compound; space group; functional; result
Y2Nb2GeSi; P4mm; r2SCAN meta-GGA; "CIELAB lightness 75; CIELAB a* 0.00; CIELAB b* (+ yellow, − blue) -5; C* value in CIELAB color space 5"
V-W-Mo compound V₂W₅Mo₅; C2/m; r2SCAN meta-GGA; calculated band gap Eg 0.00 eV
Ba-Pd-Pt-Au compound Ba₂PdPtAu₆; C2/m; r2SCAN meta-GGA; "unscreened Drude ħω_p 3.66 eV; unscreened plasma energy (minimum over polarisation directions) 3.15 eV; total solar absorptance of an opaque surface 50 %; daylight transmittance of a 10 nm film 25 %; width of the hyperbolic region 0.00 eV; average interband contribution to Im(ε) in the 800–2500 nm range 16"
La-Cu-Ag compound La₂CuAg; Pmc2₁; r2SCAN meta-GGA; "R(450 nm) 48 %; R(550 nm) 58 %; R(633 nm) 63 %; R(650 nm) 65 %"